tetragonal Sn2Ru2LaCa (P4mm)
functional: DFT (LDA)
ΔHf: -0.49 eV atom⁻¹

rhombohedral Sc4SrBa2O9 (R-3m)
functional: DFT-r2SCAN
remark: doubtful
me*: 1.87 mₑ

hexagonal LaSeF (lanthanum fluoride selenide) (P-6m2)
functional: DFT-PBEsol
remark: doubtful
εs: 17.7

tetragonal GaLa4Mg (P4/mmm)
functional: DFT-r2SCAN
density ρ: 5.717 g/cm³
avg. NN distance rNN: 3.324 Å
a: 3.980 Å
lattice constant c: 11.91 Å
mean Ga-site bond distance (CN = 8): 3.244 Å

trigonal Rb3BrI2 (P-3m1)
functional: DFT-HSE06
volume: 48.4 Å³/atom

trigonal Rh2MgSrGe2 (P-3m1), in the unit cell of CaMgRh2Ge2
functional: r2SCAN+SOC
electronic density of states near the Fermi level (within about 0.2 eV): 0.510 states/eV per atom

rhombohedral ZnMg4S5 (R3m)
functional: DFT (LDA)
ΔHf: -1.32 eV atom⁻¹

tetragonal InAsS4 (I-4)
functional: DFT (LDA)
volume: 23.6 Å³/atom

PbCd4Te2Se3 (Cm)
functional: GAM
volume: 36.3 Å³/atom

orthorhombic Ga2SSe2 (Imm2), +2% (001) biaxial strain, out-of-plane dimension fixed
functional: DFT-HSE06
computed smallest valence-to-conduction band gap at the same k-point: 2.387 eV

monoclinic MoP2 (molybdenum diphosphide) (C2/m), at 6 GPa
functional: DFT-r2SCAN
volume: 14.2 Å³/atom

tetragonal AuZnSr4 (P4/mmm)
functional: LAK
remark: doubtful: it includes the strain energy of another functional's geometry
ΔHf: -0.26 eV atom⁻¹

hexagonal RuNiMo (P-6m2), in the unit cell of MoNiCu
functional: DFT-HSE06
computed band gap: 0.00 eV

orthorhombic AlCu (Pnma)
functional: PET-OMat-S (machine-learned potential)
remark: without LO-TO splitting
top zone-centre optical mode: 353 cm⁻¹

LiGa3As2Te2 (P-4m2)
functional: DFT-PBEsol
me*: 0.07 mₑ

trigonal WMoInKO8 (P3m1)
functional: DFT-HSE06
computed band gap: 5.74 eV

Na2MoOBr5 (I4mm)
functional: DFT-r2SCAN
remark: not the ground state; doubtful: it relaxed to a cell whose proportions differ from the given one's by over 8%
volume: 32.4 Å³/atom

rhombohedral Nb2LiKO6 (R3)
functional: MS2
me*: 0.97 mₑ

Si5C4Ge (I-4)
functional: DFT-r2SCAN
remark: doubtful
me*: 0.26 mₑ

trigonal Sn2Sc6O (P-3m1)
functional: DFT-r2SCAN
electronic density of states near the Fermi level (within about 0.2 eV): 1.143 states/eV per atom

rhombohedral Bi2Na3Rb2Cs (R-3m)
functional: DFT-PBEsol
Hill shear modulus: 5.51 GPa
aggregate Young's modulus Y (VRH): 14.04 GPa
single-crystal elastic constant C11: 17.63 GPa
single-crystal elastic constant C12: 5.48 GPa
single-crystal elastic constant C13: 6.13 GPa
single-crystal elastic constant C33: 23.51 GPa

monoclinic NiCuBa2O4 (C2/m), -3% (001) biaxial strain, out-of-plane dimension fixed
functional: TASK
magnetization M: 0.12 μB/atom

monoclinic In2Li2STe3 (C2)
functional: DFT-PBEsol
hole effective mass mh* harmonically averaged over directions: 0.336 mₑ
Hill shear modulus: 12.08 GPa
aggregate Young's modulus Y (VRH): 31.80 GPa
Poisson's ratio (Hill): 0.316
longitudinal acoustic velocity (polycrystalline average): 3.117 km s⁻¹

rhombohedral CuPd3Ca2 (R-3m)
functional: DFT-PBEsol
volume: 17.8 Å³/atom